With r²SCAN, we obtain for trigonal Fe2Si (P-3m1) a highest magnetic moment on any atom of 2.83 μB, a saturation magnetic polarisation Js of 0.00 T, a magnitude of the spin polarisation of the Fermi-level density of states of 0.00 % and an energy of the lowest non-ferromagnetic order relative to the ferromagnetic state of -27 meV per magnetic atom.

With r2SCAN+rVV10, we obtain for tetragonal Ru2Mg4Ba3 (I4/mcm) a highest magnetic moment on any atom of 0.97 μB, a saturation magnetic polarisation Js of 0.00 T, a magnitude of the spin polarisation of the Fermi-level density of states of 0.00 % and an energy of the lowest non-ferromagnetic order relative to the ferromagnetic state of -27 meV per magnetic atom.

Calculations on MnAlSi62 (R3m) with r²SCAN yield a highest magnetic moment on any atom of 3.18 μB, a saturation magnetic polarisation Js of 0.00 T and an energy of the lowest non-ferromagnetic order relative to the ferromagnetic state of -34 meV per magnetic atom.

With r²SCAN, we obtain for umangite (Cu3Se2) (remark: the magnetic order is undecided) a highest magnetic moment on any atom of 0.11 μB, a saturation magnetic polarisation Js of 0.07 T, a magnitude of the spin polarisation of the Fermi-level density of states of 25 % and an energy of the lowest non-ferromagnetic order relative to the ferromagnetic state of 2 meV per magnetic atom.

Calculations on monoclinic NiMg2O3 (C2/m) with r2SCAN+U yield a highest magnetic moment on any atom of 1.69 μB, a saturation magnetic polarisation Js of 0.00 T and an energy of the lowest non-ferromagnetic order relative to the ferromagnetic state of -2 meV per magnetic atom.

Calculations on hexagonal Mo3Ti2N6 (P6_3/mcm) with r²SCAN (remark: the magnetic order is undecided) yield a highest magnetic moment on any atom of 0.20 μB, a saturation magnetic polarisation Js of 0.08 T, a magnitude of the spin polarisation of the Fermi-level density of states of 24 % and an energy of the lowest non-ferromagnetic order relative to the ferromagnetic state of 1 meV per magnetic atom.

With HSE, we obtain for orthorhombic MnSiN2 (Pna2_1) a highest magnetic moment on any atom of 4.01 μB, a saturation magnetic polarisation Js of 0.00 T and an energy of the lowest non-ferromagnetic order relative to the ferromagnetic state of -197 meV per magnetic atom.

Calculations on monoclinic Ti19S20 (Cm) with r²SCAN (remark: the magnetic order is undecided) yield a highest magnetic moment on any atom of 0.23 μB, a saturation magnetic polarisation Js of 0.00 T, a magnitude of the spin polarisation of the Fermi-level density of states of 0.00 % and an energy of the lowest non-ferromagnetic order relative to the ferromagnetic state of -3 meV per magnetic atom.